Si(100)-(2×1), with one F on each dimer atom, etch step (*Ge)2SiF2 → the surface without it + SiF2(g) (SiF2 leaving; once the site has reacted with 1 F2; Ge in place of two of the site's Si neighbours), 1.18 nm² cell by RPBE//r2SCAN+rVV10 (remark: r2SCAN+rVV10 missed its lab check on barriers; a higher saddle may lie on the way; the saddle covers only part of the step) => activation energy E$_a$ 1.91 eV, reverse activation energy from the adsorbed products 0.29 eV, overall barrier height with desorption, max(E$_j$ − E$_i$) for state j after state i 1.91 eV
Si(001)-(2×1) with H on the surrounding sites and one As atom in the nearest non-bonded equivalent top-layer site, reaction Cl* + H* → HCl(g) (recombinative desorption) at the two atoms of one dimer (Si-Cl and Si-H), As without H, 2.36 nm² supercell by RPBE//r2SCAN+rVV10 (remark: r2SCAN+rVV10 missed its lab check on barriers; the saddle may be that of another motion) => reaction barrier 2.52 eV, reverse activation energy from the adsorbed products 0.00 eV, overall kinetic barrier for reaction and desorption (largest cumulative climb between any state and a later one) 2.52 eV